Simulation summary

InAl2Ga3N6 (P31m, #157)
functional: r²SCAN+rVV10
enthalpy of formation: -0.9 eV per atom

Si2CGe (P3m1, #156), (11-20) face, film thickness 3.4 Å
functional: DFT-PBE
electron affinity: 4.1 eV